formula	system	method	remark	result
bare Ta(110)	surface Ta atom (bonded to 10 Ta, and to 2 C of the adsorbate; 0.1 Å above the adsorbate-free surface's top heavy atom) beside reacted GaMe3 (split into CH3Ga (on Ta) and 2 × CH3 (on Ta)), coverage 0.81 per nm²	PBEsol ΔSCF on r²SCAN+rVV10 geometries	its lab check passed, but had no case like this; other products may be lower	E_B(Ta 4f7/2) (E_F = 0, calibrated to one experimental line) 22.09 eV; Ta 4f7/2 core-level shift with respect to the substrate line 0.53 eV
distorted, bare (100) slab of cubic TaN	surface Ta atom (bonded to 5 N, and to O of the adsorbate; 0.1 Å below the adsorbate-free surface's top heavy atom; one of 4 alike) beside intact adsorbed RuO4, surface coverage 0.65 nm⁻²	RPBE ΔSCF on r²SCAN+rVV10 geometries	its lab check passed, but had no case like this; the thin slab distorts; the surface is metastable, as it has a lower form; partly dissociated, with a bond stretched by over 18%; may be in another magnetic state; the slab is probably too thin, so it may be 0.4 eV off; its calibration, in a metal, may not carry over; a bond of the surface opens	E_B(Ta 4f7/2) (E_F = 0, calibrated to one experimental line) 24.26 eV